| formula | space group | system | functional | remark | IP [eV] |
|---|---|---|---|---|---|
| SrCuAs(11-20) slab | P-6m2 | 6.2 Å film | hybrid DFT (HSE06) | doubtful: this k-mesh is coarse for a metal | 3.7 |